DFT results

HSE06 gives PdKRbC2 (space group P3m1) a calculated largest energy gap near the Fermi level of 2.385 eV and a calculated occupied-unoccupied gap of 2.385 eV.